Simulation summary

MoO2F2 on C2H5-precovered Mo(110) (3.6 C2H5/nm²), supercell area of 1.12 nm²
functional: RPBE//rev-vdW-DF2
remark: the same calculation in rev-vdW-DF2 missed its lab check on clean surfaces; it may split as it lands
change in adsorption energy from the clean surface (positive if weaker): 0.46 eV

HCO/Ru(10-15) with 1.8 preadsorbed C6H5C2H5 per nm², 1.69 nm² cell, PhEt: ethylbenzene
functional: rev-vdW-DF2
remark: this method missed its lab check on clean surfaces; the clean surface's cell may differ in width
change in adsorption energy from the clean surface (positive if weaker): 0.19 eV

Rh(acac)(CO)2 adsorbed on Rh(211) precovered with 1.7 acac per nm², 1.78 nm² cell, acac: acetylacetonate
functional: rev-vdW-DF2
remark: this method missed its lab check on clean surfaces; an adsorbed state may be short-lived; it binds differently on the clean surface
change in adsorption energy from the clean surface (positive if weaker): 0.97 eV

Ir(MeCp)(cod) adsorbed on Ir(111) precovered with 3.7 NH per nm², 1.61 nm² cell, cod: 1,5-cyclooctadiene
functional: RPBE//rev-vdW-DF2
remark: the same calculation in rev-vdW-DF2 missed its lab check on clean surfaces; the layer has a lower arrangement that the search missed; the search may have missed a lower arrangement of the layer; it binds differently on the clean surface
change in adsorption energy from the clean surface (positive if weaker): -0.09 eV

SiHCl3 on the Co/Si-terminated CoSi(100) surface at an initial Si adatom coverage of 13.7 nm⁻², supercell area of 1.17 nm²
functional: r²SCAN+rVV10//rev-vdW-DF2
remark: the same calculation in rev-vdW-DF2 missed its lab check on clean surfaces; a pose with a barely broken bond is lower; an adsorbed state may be short-lived; it may split as it lands; the slab's lower magnetic state isn't used; it binds differently on the clean surface
change in adsorption energy from the clean surface (positive if weaker): 0.83 eV